Simulation summary

* neutral Y atom interacting with a neutral Pb atom in vacuum, lowest electronic state found, relative to the separate atoms: scalar-relativistic LDA (remark: not checked against measurements) interaction energy (0.8 Å apart) 725.1 eV, interaction energy (0.9 Å apart) 446.7 eV, interaction energy (1 Å apart) 283.4 eV
* amorphous In-Ga-Zn oxide (In:Ga:Zn = 4:2:3), O atom (neighbours Ga at 1.89 Å (which has 4 O), Ga at 2.11 Å (5 O), In at 2.16 Å (5 O), Zn at 2.17 Å (4 O); 1.68 Å from the defect) at an O vacancy (charge +2; the missing O was bonded to 1 In, 1 Ga and 1 Zn; nearest metals Zn at 2.0 Å, Ga at 2.5 Å, In at 2.5 Å, Zn at 3.2 Å and Ga at 3.6 Å), 1 eV broadening, energy scale calibrated to ZnO's measured peak: r2SCAN with half a core hole (remark: not checked against measurements; a learned potential made the glass) peak cross-section of the O K-edge absorption (1st of 3 peaks) 1.53 Mb, peak cross-section of the O K-edge absorption (2nd of 3 peaks) 1.17 Mb, peak cross-section of the O K-edge absorption (3rd of 3 peaks) 0.45 Mb
* tetragonal BaTiO3, germanium at the titanium position (Ge(Ti)): r2SCAN with HSE06 band edges + a polaron self-interaction correction (remark: the perfect host is probably unstable at 0 K; such peaks were too low in GaN) emission peak if radiative (electron capture at charge +1) 1.86 eV
* AlN(0001) with 0.75 ML NH2 + 0.25 ML NH3 on the surface Al atoms, full inhibitor layer of butylphosphonic acid (bound by BuPO3H2 → PC4H10O3* + H*), 1.00 nm² cell, 4.0 molecules per nm²: r2SCAN+rVV10 (remark: some protons have moved; the polar slab has an unscreened field; this layer may not form) mean Bader charge of a molecule's largest adsorbed fragment -0.61 e, change in the cell's dipole moment from the uninhibited surface (positive if its positive end points outward) -1.08 e Å
* a-Ga-Zn-O (cation ratio Ga:Zn = 1:1), Zn atom (neighbours O at 1.86, 1.92 and 1.96 Å; H at 1.77 Å; nearest metal Zn at 3.06 Å; 1.77 Å from the defect) at interstitial H (charge 0; as H on metal; nearest metals Zn at 1.8 Å, Zn at 1.9 Å, Zn at 3.0 Å, Ga at 3.2 Å and Zn at 3.3 Å): LAK on r2SCAN geometries (remark: a learned potential made the glass; the structure isn't a minimum in HSE06; this form is never the stable one in HSE06) net s spin on the atom (in its PAW sphere) -0.009 electrons, net p spin on the atom (in its PAW sphere) 0.017 electrons, net d spin on the atom (in its PAW sphere) 0.068 electrons
* substitutional Nd atom occupying the Li site at the (11-20) wall between 180° domains in R3c LiNbO3, the Y wall, charge +2, defect at (0.25, 0.25, 0.25) of the non-polar parent's rhombohedral cell, one defect per 82 Å² of wall: PBEsol on r2SCAN+rVV10 geometries (remark: not checked against measurements; uncorrected for its images' field, which can attract the wall) barrier for the wall to step through the defect (easier direction) 0.017 eV, barrier for the wall to step through the defect (harder direction) 0.049 eV, highest overall climb for the wall to pass the defect (easier direction) 0.235 eV, highest overall climb for the wall to pass the defect (harder direction) 0.236 eV
* amorphous Al2O3 with 7.2×10¹⁴ OH/cm², reaction Mo(cht)(CO)3 → Mo(cht)(CO)2* + CO (Mo(cht)(CO)3 = tricarbonyl(cycloheptatriene)molybdenum) at a full inhibitor layer of bis(dimethylamino)dimethylsilane (bound by SiMe2(NMe2)2 + H* → SiC4H12N* + C2H7N; 1.8 per nm²), 1.11 nm² cell, gas at 10 Pa: transition-state theory on HSE06-D3(BJ)//r2SCAN+rVV10 (remark: not checked against measurements; from a constrained structure, not a true saddle; one patch of a glass that a learned potential made; the constraint may raise the top; the slab has a lower form; with estimated vibrations) log10 of the rate constant of the reaction from the adsorbed state in s⁻¹ (250 °C) -11.8
* amorphous TiO2 with 4.1×10¹⁴ OH/cm², reaction O-[C3H9Si]* + MoO2Cl2 → O-MoOCl2(O[C3H9Si])* at a full inhibitor layer of (dimethylamino)trimethylsilane (bound by SiMe3(NMe2) + H* → SiC3H9* + C2H7N; 3.4 per nm²), 1.46 nm² cell, gas at 10 Pa: transition-state theory on optB88-vdW//r2SCAN+rVV10 (remark: not checked against measurements; one patch of a glass that a learned potential made; with estimated vibrations) Arrhenius activation energy of the reaction from the adsorbed state (400 °C) 1.27 eV, log10 of the rate constant of the reaction from the adsorbed state in s⁻¹ (400 °C) 2.2, log10 of the reverse rate constant in s⁻¹ (400 °C) 3.1, log10 of the forward rate per site in s⁻¹, ignoring the reverse reaction (400 °C) -6.6
* Ru(0001)-(1×1)-H with H in all fcc hollows, F atom (bonded to Ru of the surface; F-surface Ru 2.01 Å) of reacted ClF3 (split into ClF2 (on Ru) and F (on Ru)), coverage 0.99 per nm²: r2SCAN+rVV10 (remark: other products may be lower) height above the adsorbate-free surface's top heavy atom 1.9 Å
* amorphous form of In2O3, O atom (bonded to 4 In at 2.08 to 2.39 Å), defect-free, quenched sample 4: LAK on r2SCAN geometries (remark: such values missed their lab check; a learned potential made the glass) quadrupole coupling C_Q of ¹⁷O -0.71 MHz
* CsCl-type TiOs, r2SCAN structure: PBEsol + Boltzmann transport with a constant mean free path (remark: not checked against measurements) transverse orbital magnetoresistance Δρ/ρ (averaged over three axes, with field times mean free path at 100 T nm) 0.71 %, transverse orbital magnetoresistance Δρ/ρ (averaged over three axes, with field times mean free path at 1000 T nm) 39 %, longitudinal orbital magnetoresistance Δρ/ρ (averaged over three axes, with field times mean free path at 100 T nm) 0.081 %, longitudinal orbital magnetoresistance Δρ/ρ (averaged over three axes, with field times mean free path at 1000 T nm) 1.4 %
* dissociation of YCl3 into YCl2 and Cl in the gas phase: r2SCAN-D4//ωB97X-D3(BJ) (remark: not checked against measurements) bond dissociation energy at 0 K 5.32 eV
* Ti(CH3)* → Ti(CH2)* + H* on C49 TiSi2(021) (Si-terminated, a < c < b setting): optB88-vdW//rev-vdW-DF2 (remark: the same calculation in rev-vdW-DF2 missed its lab check; the barrier may be too low, as DFT didn't follow the whole path) activation barrier from the adsorbed reactant 0.94 eV
* InMe3 adsorbed on hydroxylated rutile SnO2(110), with 4.7 terminal OH and 4.7 bridging OH per nm², coverage 0.78 per nm², intact: r2SCAN+rVV10 (remark: not checked against measurements; depends on the slab's thickness; at best metastable, as a reacted form is lower in r2SCAN+rVV10) adsorption energy (negative if bound) -0.89 eV
* the aqueous cleavage of the B-N bond of B(NH2)(OH)-NHB(NH2)2 (a cluster model of boron nitride) by F⁻, 3 further explicit waters, etchant at 1 mol/L, an alternative to the lowest path found, associative path: ωB97M-V/SMD//B3LYP-D4 (remark: this method missed its lab check) Gibbs energy barrier at 25 °C (largest rise from the reactants or any minimum reached first) 99.9 kJ/mol
* isolated Mo atom on Cu(111) precovered with 1/4 monolayer of N: r2SCAN+rVV10 (remark: the adatom is metastable, as it's lower once it enters or rearranges the surface; the added element's arrangement is assumed) distance to the nearest N atom (at its lowest site) 1.82 Å, height above the clean surface's outermost atom (at its lowest site) 1.17 Å, Bader charge (at its lowest site) 1.84 e, magnitude of its Hirshfeld spin moment (at its lowest site) 0.00 μB